First-principles data

Zr₄NiP [P4/mcc], r2SCAN structure / r2SCAN + Boltzmann transport with a constant mean free path (remark: this method missed its lab check; the bands' parts of the mean Hall coefficient nearly cancel, so unequal scattering could change even its sign) / Hall carrier density at 295 K from the absolute value of the average Hall coefficient 5.86 ×10²² cm⁻³ / Hall mobility at 295 K normalized to a 1 nm mean free path 0.585 cm2/V·s
CaPdAl [Pbcm], r2SCAN structure, axes c < a < b / LAK + Boltzmann transport with a constant mean free path (remark: the same calculation in r2SCAN missed its lab check; so anisotropic that a polycrystal's value can lie far from the mean) / Hall carrier density at 295 K from the absolute value of the average Hall coefficient 1.07 ×10²² cm⁻³ / Hall mobility at 295 K normalized to a 1 nm mean free path 2.71 cm2/V·s
δ′-niobium(III) nitride, r2SCAN structure / LAK + Boltzmann transport with a constant mean free path (remark: the same calculation in r2SCAN missed its lab check) / Hall carrier density at 295 K from the absolute value of the average Hall coefficient 1.07 ×10²² cm⁻³ / Hall mobility at 295 K normalized to a 1 nm mean free path 2.11 cm2/V·s
Pt₅InAs [P4/mmm], r2SCAN structure / r2SCAN + Boltzmann transport with a constant mean free path (remark: this method missed its lab check; the bands' parts of the mean Hall coefficient nearly cancel, so unequal scattering could change even its sign) / Hall carrier density at 295 K from the absolute value of the average Hall coefficient 1.76 ×10²² cm⁻³ / Hall mobility at 295 K normalized to a 1 nm mean free path 0.859 cm2/V·s
Zr₃Al₃C₅ [P6₃/mmc], r2SCAN structure / LAK + Boltzmann transport with a constant mean free path (remark: the same calculation in r2SCAN missed its lab check; so anisotropic that a polycrystal's value can lie far from the mean; numerically unsure, as it hardly conducts in one direction) / Hall carrier density at 295 K from the absolute value of the average Hall coefficient 1.16 ×10²² cm⁻³
LaIrGe [I4₁md], r2SCAN structure / r2SCAN + spin-orbit coupling + Boltzmann transport with a constant mean free path (remark: the same calculation in r2SCAN missed its lab check) / Hall carrier density at 295 K from the absolute value of the average Hall coefficient 1.36 ×10²² cm⁻³ / Hall mobility at 295 K normalized to a 1 nm mean free path 1.33 cm2/V·s
PdSn [Pnma], r2SCAN structure, axes b < a < c / LAK + Boltzmann transport with a constant mean free path (remark: the same calculation in r2SCAN missed its lab check) / Hall carrier density at 295 K from the absolute value of the average Hall coefficient 4.01 ×10²² cm⁻³ / Hall mobility at 295 K normalized to a 1 nm mean free path 0.932 cm2/V·s
YRu₃B₂ [P6/mmm], r2SCAN structure / LAK + Boltzmann transport with a constant mean free path (remark: the same calculation in r2SCAN missed its lab check) / Hall carrier density at 295 K from the absolute value of the average Hall coefficient 24.7 ×10²² cm⁻³ / Hall mobility at 295 K normalized to a 1 nm mean free path 0.227 cm2/V·s
potassium hexaboride [Pm-3m], r2SCAN structure / LAK + Boltzmann transport with a constant mean free path (remark: the same calculation in r2SCAN missed its lab check) / Hall carrier density at 295 K from the absolute value of the average Hall coefficient 1.83 ×10²² cm⁻³ / Hall mobility at 295 K normalized to a 1 nm mean free path 1.94 cm2/V·s
face-centered cubic elemental potassium, r2SCAN structure / LAK + Boltzmann transport with a constant mean free path (remark: the same calculation in r2SCAN missed its lab check) / Hall carrier density at 295 K from the absolute value of the average Hall coefficient 1.30 ×10²² cm⁻³ / Hall mobility at 295 K normalized to a 1 nm mean free path 2.09 cm2/V·s
CsCl-type LuHg, r2SCAN structure / r2SCAN + Boltzmann transport with a constant mean free path (remark: this method missed its lab check) / Hall carrier density at 295 K from the absolute value of the average Hall coefficient 6.15 ×10²² cm⁻³ / Hall mobility at 295 K normalized to a 1 nm mean free path 0.849 cm2/V·s
Mg₄Ir₇As₆ [Im-3m], r2SCAN structure / r2SCAN + spin-orbit coupling + Boltzmann transport with a constant mean free path (remark: the same calculation in r2SCAN missed its lab check) / Hall carrier density at 295 K from the absolute value of the average Hall coefficient 1.66 ×10²² cm⁻³ / Hall mobility at 295 K normalized to a 1 nm mean free path 1.15 cm2/V·s
CrB-type HfAl [Cmcm], r2SCAN structure, axes a < c < b / r2SCAN + spin-orbit coupling + Boltzmann transport with a constant mean free path (remark: the same calculation in r2SCAN missed its lab check; so anisotropic that a polycrystal's value can lie far from the mean) / Hall carrier density at 295 K from the absolute value of the average Hall coefficient 1.16 ×10²² cm⁻³ / Hall mobility at 295 K normalized to a 1 nm mean free path 4.25 cm2/V·s
dinickel boride [I4/mcm], r2SCAN structure / PBEsol + Boltzmann transport with a constant mean free path (remark: the same calculation in r2SCAN missed its lab check) / Hall carrier density at 295 K from the absolute value of the average Hall coefficient 14.9 ×10²² cm⁻³ / Hall mobility at 295 K normalized to a 1 nm mean free path 0.542 cm2/V·s
HfOsGe [P-62m], r2SCAN structure / HSE06 + Boltzmann transport with a constant mean free path (remark: the same calculation in r2SCAN missed its lab check; so anisotropic that a polycrystal's value can lie far from the mean) / Hall carrier density at 295 K from the absolute value of the average Hall coefficient 0.633 ×10²² cm⁻³ / Hall mobility at 295 K normalized to a 1 nm mean free path 5.95 cm2/V·s
NiAs-type CuSn, r2SCAN structure / PBEsol + Boltzmann transport with a constant mean free path (remark: the same calculation in r2SCAN missed its lab check) / Hall carrier density at 295 K from the absolute value of the average Hall coefficient 9.80 ×10²² cm⁻³ / Hall mobility at 295 K normalized to a 1 nm mean free path 0.708 cm2/V·s